Computed values

SevenNet-0 (machine-learned potential) predicts that Ca6MgCd3Ga2 [I4mm] has a formation enthalpy of -0.35 eV per atom.
rSCAN predicts that SrZnInGe2 [Imm2] has a formation enthalpy of -0.30 eV per atom.
AM05 gives Ti3RuPd4 [P4/mmm] (remark: doubtful: it includes the strain energy of another functional's geometry) a formation enthalpy of -0.63 eV per atom.
vdW-DF-cx predicts that TaMo3Au2 [Amm2] has a formation enthalpy of 0.08 eV per atom.
SevenNet-l3i5 (machine-learned potential) gives Ni6AgSb [P-6m2] a formation enthalpy of -0.01 eV per atom.
HSE gives Ir2CoGa [P4/mmm] (remark: not the ground state; doubtful) a formation enthalpy of -0.39 eV per atom.
MS0 predicts that Pb2HfTiO6 [Imm2] has a formation enthalpy of -2.49 eV per atom.
r²SCAN predicts that Cd2N2SeS5 [P1] (remark: doubtful: it includes the strain energy of another functional's geometry) has a formation enthalpy of 0.15 eV per atom.
LAK gives Ta2VGeSi5 [C2] (remark: doubtful: it includes the strain energy of another functional's geometry) a formation enthalpy of -0.28 eV per atom.
LAK predicts that Li2TaNbSe6 [R3] (remark: doubtful: it includes the strain energy of another functional's geometry) has a formation enthalpy of -0.86 eV per atom.
r2SCAN+D3(BJ) gives SiGeN2O [P21] (remark: doubtful: it includes the strain energy of another functional's geometry) a formation enthalpy of -1.27 eV per atom.
LDA predicts that MgZn4O5 [I-4m2] has a formation enthalpy of -1.97 eV per atom.